Crystal & Symmetry & measured & Theory & Mass density [g/cm^3] & E$_{hull}$ (compound itself excluded from the hull) [meV/atom] & Cohesive energy [eV/atom] \\
\hline
AgBC$_{4}$N$_{4}$ (silver tetracyanoborate) & P$\bar{4}$3m & density = 1.964 g/cm³ (cubic, X-ray density) & DFT (r2SCAN) & 1.95 & 585 & 5.56 \\
Zn$_{2}$PN$_{3}$ & Cmc2$_{1}$ & - & DFT (r2SCAN) & 5.40 & -202 & 3.98 \\